Task: estimate the HSE06 result for Ag2PbS3 (Cc) (remark: doubtful: the gap is so narrow that the bands may be crossed or inverted).
Answer: calculated bandgap energy 0.08 eV

Q: What does HSEsol give for Hf6Zn4InPb (I4/mmm) (+2% biaxial strain in the (001) plane)?
A: The calculated bandgap energy is 0.00 eV.

Task: estimate the HSE06 result for Ni3PdSn3 (Cm).
Answer: calculated bandgap energy 0.00 eV

Task: estimate the PBEsol result for Sn₃Ir₄FeLa₂ (P4̄m2) (at the lattice parameters of La₂FeIr₄Ge₃).
Answer: calculated bandgap energy 0.00 eV

Task: estimate the SOGGA result for Ba4Cu2S5O (C2/m).
Answer: calculated bandgap energy 0.33 eV

Task: estimate the SCAN+rVV10 result for Ru₂PO₅ (I4₁/amd).
Answer: calculated bandgap energy 0.00 eV

Q: What does PBEsol give for AuNa₃Te₂ (I4₁32) (at the lattice parameters of Ag₃AuTe₂)?
A: The calculated bandgap energy is 1.53 eV.

Task: estimate the HSE06 result for SnHgPb₂Te₄ (R3m).
Answer: calculated bandgap energy 0.00 eV

Q: What does r²SCAN give for Ga₂Sc₃La₂N₇ (I4mm)?
A: The calculated bandgap energy is 0.00 eV.

Q: What does r2SCANh give for LaSiO (R-3m)?
A: The calculated bandgap energy is 1.06 eV.

Task: estimate the QSGW result for COS (R3m) (at 4.5 GPa).
Answer: calculated bandgap energy 7.97 eV

Q: What does AM05 give for Rb₂SBr₄ (I4/mmm)?
A: The calculated bandgap energy is 1.94 eV.